Q: What does DFT-r2SCAN give for a vacancy on the As sublattice complexed with substitutional Cu on the Ga site in GaAs (gallium arsenide) (net charge +1 e) (remark: such values missed their lab check; one k-point can split like atoms by about 0.3 eV)?
A: The initial-state As 3d BE shift vs. the perfect crystal (avg. of 3 atoms, 2.9 Å from defect center) is -0.30 eV, the initial-state As 3d BE shift vs. the perfect crystal (avg. of 2 atoms, 4.3 Å from defect center) is 0.39 eV and the initial-state As 3d BE shift vs. the perfect crystal (avg. of 3 atoms, 5.3 Å from defect center) is 0.48 eV.